DFT results

* FeCoPd2B4 (space group Pm): SevenNet-l3i5 (machine-learned potential) (remark: doubtful: it relaxed to a cell whose proportions differ from the given one's by over 8%) B0 247 GPa
* Hg2STe (space group P3m1): PBE (remark: doubtful) elastic constant C44 10.99 GPa, Poisson's ratio (Voigt–Reuss–Hill average) 0.367, polycrystalline longitudinal elastic wave velocity vl 2.796 km s⁻¹, shear sound speed (polycrystalline) 1.281 km s⁻¹, Debye temperature derived from elastic moduli 134.9 K
* Ga5AlAs5P (space group #156): PBEsol B0 72 GPa
* PbMoO2S (space group P4/mmm): PBEsol formation enthalpy -1.2 eV/atom
* SnSiO4 (space group Cmmm), +2.4% biaxial strain in the (001) plane, other dimensions held: PET-OMAD-S (machine-learned potential) strain energy 16.92 meV per atom, average in-plane stress (tensile positive) 10.57 GPa
* NbMoReWS8 (space group #25): PBE+D3(BJ) electronic density of states near the Fermi level (within about 0.4 eV) 0.358 states/eV per atom
* MoSSe (space group #8), at 1 GPa: GFN1-xTB (tight binding) (remark: doubtful: it relaxed to a cell whose proportions differ from the given one's by over 8%) calculated smallest valence-to-conduction band gap at the same k-point 1.002 eV
* CdCu (space group #99): vdW-DF2 electronic density of states near the Fermi level (within about 0.2 eV) 0.291 states/eV per atom